According to r2SCAN+rVV10, the band of the Al-O stretch of OH bonded to Al and In (one mode per cell) at the reacting site before the step O-AlCl2* + H2O → O-AlCl(OH)* + HCl (earlier: AlCl3 monomer binds at O-H and loses Cl as HCl) on amorphous InGaZnO₄ with a surface OH density of 6.9 nm⁻² (computational cell 1.2 nm² in area) (remark: such values missed their lab check in r2SCAN+rVV10; one small patch, and a learned potential made the glass) has a harmonic wavenumber of 695 cm⁻¹ and a vibrational wavenumber in the harmonic approximation with hydrogen exchanged for deuterium of 695 cm⁻¹.
At the TASK level, oxygen interstitial close to the amorphous Al₂O₃/amorphous SiO₂ interface (in amorphous Al₂O₃, 4.7 Å away from interface 1, relaxed coordination 2 × Al + 1 × O in charge state +1 and 3 × Al in charge state -2) (remark: one site in one model; shallow levels aren't counted; includes a wider rearrangement of the stack; the defect moves or rebonds away from this site; its depth differs with its charge) shows a stable charge state at the VBM of amorphous Al₂O₃ of 0.00 e and a thermodynamically stable charge state for EF at the a-Al₂O₃ CBM of -2 e.
According to PBEsol on rescaled r2SCAN geometries, B trapped at a vacancy of N in WN (Pm3̄m, no. 221) (B adjacent to 6 W) (remark: not checked against measurements; a site further from the vacancy may bind it more) has a vacancy trapping energy of interstitial boron neglecting zero-point energy (positive when trapping is favorable) of 0.00 eV and a trapping energy of interstitial boron at the vacancy (positive if trapping is favourable, including r2SCAN zero-point energy) of 0.01 eV.
At the r²SCAN level, a Zn atom (bonded to 4 O; 3.86 Å from the defect) at an O vacancy holding one H (charge -1; as H on metal; the missing O was bonded to 2 In and 2 Zn; nearest metals Zn at 1.9 Å, In at 2.1 Å, Zn at 2.7 Å, In at 3.0 Å and Ga at 3.2 Å) in amorphous In-Ga-Zn oxide (In:Ga:Zn = 1:1:2) (remark: not checked against measurements; a learned potential made the glass; metals trap two of the electrons, and in HSE06 such forms are almost never as stable as charge +1; without the cell's charged background, about 0.2 eV higher per unit of positive charge; with the core hole its sign may differ) shows an initial-state chemical shift of the Zn 1s binding energy from its mean in the defect-free film of 0.26 eV and an initial-state Zn 1s core-level shift (CLS) from the same atom's binding energy in the pristine structure of 0.06 eV.
At the RPBE on rescaled PBEsol geometries level, the step along [010] on the (100) surface of Co (Fm3̄m, no. 225) (vicinal model: unreconstructed (501), single-height steps, terrace width = 8.7 Å) (remark: such dipoles came out smaller than the few measured ones) shows a step dipole moment per repeat unit (positive when it reduces the work function) of 0.121 D.
According to r2SCAN + one-dimensional multiphonon theory with HSE06 coupling, the point defect Hf_Al in θ-Al₂O₃ (on Al bonded to 6 O at 1.93 Å on average, magnetization 0 μB per cell at charge +1 and 1 μB per cell at charge 0) (remark: from an extrapolated curve; near or past the s-wave limit, so it only shows fast capture; such values missed their lab check badly, and real capture can be far faster) has a σn(T = 300 K) for direct multiphonon capture of an electron at a defect of charge +1 of 1.5e-13 cm².
At the LAK on r2SCAN geometries level, a metal with a share of the trapped electrons at an O vacancy (charge 0) in amorphous indium gallium zinc oxide with an atomic ratio of In:Ga:Zn = 1:4:1 (remark: such values missed their lab check, which had only other elements; a learned potential made the glass; some sites may ionize in a larger cell; some sites include a lasting rearrangement of the glass) shows an absolute value of C_Q(¹¹⁵In), averaged over 10 In-occupied sites of 268 MHz, a ¹¹⁵In C_Q magnitude (min. of 10 In sites) of 102 MHz, a largest ¹¹⁵In NMR quadrupolar coupling magnitude C_Q among 10 sites where the atom in question is indium of 489 MHz and a standard deviation (1σ) of the magnitude of the ¹¹⁵In quadrupolar coupling constant C_Q over 10 In sites of 128 MHz.
According to rev-vdW-DF2 on r2SCAN+rVV10 geometries, one N2 molecule in glassy Na₂Si₂O₅ (at the bottleneck of one simulation cell, centered 0.74 Å from the nearest atom of the unperturbed glass, shortest guest–host contact N···Na 2.34 Å) (remark: not checked against measurements; a learned potential made the glass; bonds of the glass change; what the saddle joins is unconfirmed; the barrier is only a lower bound for its path; one of the path's saddles is unconfirmed, so the barrier may be too low; a lower path may be missing) has an Ea for permeation (highest transition state on the easiest route through the glass vs. the free gas) of 1.35 eV and a bottleneck energy of the easiest diffusion path through the glass, relative to the most stable site of 1.27 eV.
At the r²SCAN level, the point defect Pd_C in Ta₂C (P3̄m1, no. 164) (remark: not checked against measurements) shows a Pd impurity formation energy, referenced to bulk Pd and diamond of 7.13 eV.
According to RPBE//rev-vdW-DF2, the elementary step SiI₃OCH(CH₃)₂* → CH₃CH(CH₃)O* + SiI₃* over Si/Ti-terminated C54-TiSi₂(131) with lattice axes ordered a < b < c (remark: it probably has a faster way to split) has an apparent activation energy relative to the gas-phase reactant of -0.47 eV.
At the PBE0-D3(BJ)//ωB97X-D3(BJ) level, the gas-phase ligand exchange Cu(iPr-amd) + BCl3 → CuCl + BCl2N(C(CH3)(NCH(CH3)2))(CH(CH3)2) (iPr-amd: N,N'-diisopropylacetamidinate) (remark: not checked against measurements) shows an enthalpy of reaction at 298 K of -132.7 kJ mol⁻¹.
According to optB88-vdW on rev-vdW-DF2 geometries, an ordered monolayer of the phosphonic acid C6H2F5O3P (R-PO(OH)2 → RPO3H* + H*, R = pentafluorophenyl, H* on a surface anion) on clean GaN(101̄0) (molecules packed at 2.43 per nm², 2 to a cell) (remark: this kind of calculation missed its lab check; such changes were mostly too negative; protons moved, so the layer isn't quite the equation's product) has a work function shift relative to the uncoated surface, from the vacuum potential step in the absence of band bending of 1.78 eV.
At the PBEsol ΔSCF on r2SCAN+rVV10 geometries level, a surface Si atom (bonded to 4 Ni, and to C and Co of the adsorbate; 0.2 Å above the adsorbate-free surface's top heavy atom) beside intact adsorbed CoCp(CO)2 on bare (010) surface of NiSi (space group Pnma, b < a and b < c) (surface coverage 0.89 nm⁻²) (remark: its lab check passed, but had no case like this; the thin slab distorts; the surface is metastable, as it has a lower form; partly dissociated, with a bond stretched by over 18%) shows a Si 2p3/2 core-level binding energy (CLBE, Fermi-level reference, aligned to one measured peak) of 99.64 eV and a Si 2p3/2 binding energy shift relative to the substrate peak of -0.12 eV.
According to HISS, the point defect Hᵢ in cubic AlAs (M_tot = 0 μ_B at q = +1, M_tot = 1 μ_B at q = 0) (remark: one charge is never the lowest (negative U)) has a mass-weighted atomic displacement between the relaxed +1 and 0 charge states of 5.00 amu^½ Å and a maximum atomic displacement between charge states +1 and 0 of 1.72 Å.
At the r2SCAN+rVV10 level, the reaction OH* + MeOH → OMe* + H2O (surface group's replacement) on anatase TiO₂(001) ALD starting surface with 4.7 terminal hydroxyls (OH) per nm² (slab model with a 1.28 nm² lateral cell) shows a d(H–O) at the TS (bond formed) of 1.25 Å, a d(Ti–O) at the TS (bond formed) of 1.95 Å, a TS bond length of the O–H bond that is cleaved of 1.16 Å, a TS bond length of the Ti–O bond that is cleaved of 2.46 Å and a lower bound on ν‡ (imaginary mode, absolute value) of 715 cm⁻¹.
According to PBEsol ΔSCF on r2SCAN+rVV10 geometries, an O atom (in C2H6InO3; bonded to C and O) of the adsorbed product of the step O-InMe2* + O3 → O-InMe(CH2-OOOH)* (earlier: InMe3 binds at O-H and loses Me as CH4) on hydroxylated cubic bixbyite In₂O₃(111) (3.4 bridging OH/nm²) (surface coverage 0.56 nm⁻²) (remark: not checked against measurements; the product may have lower forms; less sure, as electrons probably drifted into a level that the hole pulls down) has an O 1s core-level shift with respect to O bound to another O in gaseous O₃ of -3.97 eV.